half-Heusler TmNiBi | WC (remark: doubtful: the run may have ended in a false, metastable or unconverged electronic or spin state) | net magnetic moment: 0.56 μB/atom